| Crystal | Symmetry | Method | Shortest distance from Sc to another atom [Å] |
|---|---|---|---|
| ScHO<sub>2</sub> | P2<sub>1</sub>/m | r²SCAN+D3(BJ) | 2.103 |
| Sc<sub>2</sub>O<sub>3</sub> | C2/m | r2SCAN | 1.998 |